In experiments on RbH (Fm-3m), the formation enthalpy is -12.98 kcal/mol (298 K, dissociation pressure).
Task: estimate the r2SCAN+rVV10 result for CsCl-type rubidium hydride.
Answer: heat of formation -0.3 eV atom⁻¹

Task: estimate the r2SCAN meta-GGA result for CsZrBrCl₆ (space group P1̄).
Answer: heat of formation -1.7 eV atom⁻¹

Task: estimate the DFT (PBEsol) result for Mg₃Hg₂Sn (space group Pmma).
Answer: heat of formation -0.2 eV atom⁻¹

Experiment gives HgF (I4/mmm) a formation enthalpy of -485.34 kJ/mol for Hg2F2 (298 K).
Task: estimate the HSE06+D3 result for mercurous fluoride (HgF) (space group I4/mmm).
Answer: heat of formation -1.2 eV atom⁻¹